Crystal & Space group & Case & Method & Remark & Result \\
\hline
O1-CoO₂ & #164 & two-dimensional crystal, 2 layers thick & LDA & - & net moment 0.3 μB per atom \\
vacancy-ordered double perovskite Cs₂TeCl₆ (111) surface & #225 & film 12.5 angstroms in thickness & r²SCAN & doubtful: it includes the strain energy of another functional's geometry & surface energy 0.1 J/m² \\
BiSbSeS2 & - & sheet & SevenNet-0 (machine-learned potential) & - & energy of mixing from BiSbS3 and BiSbSe3 as such sheets 3.596 meV/atom \\
Ga₅AlN₆ & #156 & silicon atom occupying a gallium lattice site (Si_Ga) (site 2 of 5), doped with 20% silicon & PBEsol & - & lattice constant a 3.167 Å; lattice constant c 15.35 Å; mean distance from the doped site to its 4 nearest neighbours 1.863 Å; change in volume per atom -1.027 % \\